Computed values

| crystal | symmetry | system | functional | harmonic average of the effective mass of holes over crystal directions [m₀] | strain energy per atom [meV/atom] | average in-plane stress (σ_xx + σ_yy)/2 (tensile > 0) [GPa] |
|---|---|---|---|---|---|---|
| Cs₂HI | P4/mbm | under biaxial strain of -0.5% in the (001) plane | DFT (PBEsol) | 2.770 | 0.189 | -0.119 |